DFT results

tetragonal MgAl$_{2}$GeN$_{4}$ in I$\bar{4}$2m by HSE06 hybrid DFT → ΔH$_{f}$ -1.03 eV atom⁻¹
monoclinic Ca$_{7}$FeTa$_{32}$O$_{88}$ in C2 by r2SCAN meta-GGA → ΔH$_{f}$ -3.17 eV atom⁻¹
monoclinic ZnBeSi$_{2}$N$_{4}$ in Pc by HSE06 hybrid DFT → ΔH$_{f}$ -1.06 eV atom⁻¹
monoclinic Al$_{2}$Te$_{3}$ in Cc by r2SCAN meta-GGA → ΔH$_{f}$ -0.55 eV atom⁻¹; vs lab value: Al2Te3 (phase not stated): formation enthalpy = -319 kJ/mol
trigonal HgSb$_{2}$ in P$\bar{3}$m1 by r2SCAN+rVV10 → ΔH$_{f}$ 0.04 eV atom⁻¹
hexagonal Zr$_{36}$In$_{18}$N$_{18}$F in P$\bar{6}$m2, spin polarization neglected by r2SCAN meta-GGA → ΔH$_{f}$ -1.24 eV atom⁻¹
orthorhombic CaGaO(BO$_{3}$) in Ccc2 by r2SCAN meta-GGA → ΔH$_{f}$ -2.71 eV atom⁻¹
Ti4O5 in I4/m by r2SCAN+rVV10 → ΔH$_{f}$ -3.01 eV atom⁻¹
cubic Sr$_{4}$Bi$_{6}$O$_{19}$ in I23 by r2SCAN meta-GGA → ΔH$_{f}$ -1.58 eV atom⁻¹
monoclinic GaSiO$_{3}$ in P2$_{1}$ by r2SCAN+rVV10 → ΔH$_{f}$ -2.42 eV atom⁻¹
tetragonal CuBe$_{2}$GaS$_{4}$ in I$\bar{4}$2m by r2SCAN+rVV10 → ΔH$_{f}$ -0.95 eV atom⁻¹
triclinic ordered In$_{2}$Se$_{2.5}$S$_{0.5}$ in P1 by r2SCAN meta-GGA → ΔH$_{f}$ -0.69 eV atom⁻¹